Calculated properties

Calculations on beta-K3AlF6 with revPBE+D3 yield an E_f of -3.17 eV atom⁻¹. Experimentally, K3AlF6 (tetragonal, I41/a) has a formation enthalpy of -3326.3 kJ/mol (298 K).

With rev-vdW-DF2, we obtain for orthorhombic SrHfO3 (space group Pnma) an E_f of -3.56 eV atom⁻¹. When it is measured, the formation enthalpy is -426.26 kcal/mol (298 K).